Computed values

| Crystal | Symmetry | Case | Method | Theoretical E$_{g}$ [eV] |
|---|---|---|---|---|
| tetragonal Fr$_{4}$TlBr$_{5}$ (100) | I4, #79 | film thickness 11.3 Å | DFT-r2SCAN | 4.39 |
| La5FeAg2 | Pbam | (010) surface, 6.1 Å film | DFT-PBEsol | 0.00 |
| triclinic AuGaTe$_{3}$ (010) | P$\bar{1}$, #2 | film thickness 12.8 Å | DFT-HSE06 | 0.37 |
| Zr2TaSnSe8 | Pm | - | HSE06+D3(BJ) | 0.00 |